DFT results

Compound & System & Functional & Remark & Trap depth E_c − E_t (−2/0) [eV] & Trap depth E_c − E_t (−1/0) [eV] & Trap depth E_c − E_t (−2/−1) [eV] \\
\hline
an interstitial O2 molecule in amorphous InGaZnO4 & at a site beside a void where it rests at charge 0 as a triplet O2 molecule, with O bonded to no metal, and O bonded to Zn at 2.46 Å & DD-PBE0 & a learned potential made the glass; not checked against measurements, and a related check on crystals missed; one site in one model & 1.18 & 1.69 & 0.67 \\